The (Ag_Zn + Zn_i) complex in ZnO (charge +1) was studied in DFT (r2SCAN), where its ⟨q_Bader⟩ over 2 Zn atoms at 3.3 Å from the defect centre equals 1.26 e, its ⟨q_Bader⟩ over 2 Zn atoms at 3.5 Å from the defect centre equals 1.25 e, its ⟨q_Bader⟩ over 2 O atoms at 3.6 Å from the defect centre equals -1.26 e and its Bader charge of one Zn atom 3.7 Å from the defect center equals 1.26 e. A Zn_i center in InGaZnO4 [P2/m, no. 10] (Ga and Zn ordered in rows, charge +2, on the In site with 6 O at 2.17 to 2.23 Å, atom: Zn with 4 O at 1.93 to 1.94 Å, 1 In at 2.47 Å, 2 Zn at 2.67 Å and 1 Ga at 2.71 Å, part of the defect) was studied in DFT (r2SCAN) (remark: metastable, as the same atoms form a lower defect), where its ground-state Bader charge of Zn equals 1.19 e and its Δq_Bader(Zn) relative to the pristine bulk equals -0.14 e.